{"formula": "reduced-density amorphous InGaZnO4 (ρ = 5.53 g cm⁻³)", "case": "In atom (with a share of the trapped electrons; neighbours O at 2.14, 2.16 and 2.18 Å; nearest metal Zn at 2.54 Å; 2.04 Å from the defect) at an O vacancy holding one H (charge -1; as H on metal; the missing O was bonded to 2 In, 1 Ga and 1 Zn; nearest metals Zn at 1.6 Å, In at 2.0 Å, In at 2.7 Å, Ga at 3.3 Å and Zn at 3.4 Å)", "xc": "r2SCAN", "remark": "not checked against measurements; a learned potential made the glass; metals trap two of the electrons, and in HSE06 such forms are almost never as stable as charge +1; includes a lasting rearrangement of the glass; without the cell's charged background, about 0.2 eV higher per unit of positive charge; with the core hole its sign may differ", "initial-state ΔBE(In 1s) vs. the In mean in the defect-free film [eV]": 0.03, "initial-state chemical shift of the In 1s XPS binding energy from the same atom's defect-free value [eV]": -0.17}